First-principles data

1. Al₂AsSb (space group P4̄m2), -1.5% axial strain along [110] at fixed cross-section: r2SCAN meta-GGA strain energy Es 1.845 meV/atom, uniaxial normal stress (compression negative) -1.514 GPa
2. GaIn₂N₃ (space group P3̄m1): DFT (PBEsol) mean atomic volume 11.5 Å³/atom
3. Ni₂CoMn₃ (space group Pmmm): PET-OMat-S (machine-learned potential) (remark: not the ground state) mean atomic volume 10.8 Å³/atom
4. NiAlP (space group P6̄m2): r2SCAN meta-GGA density of states within about 0.2 eV of the Fermi energy 0.347 states/eV per atom, Fermi velocity averaged over the Fermi surface 8.169 10⁵ m/s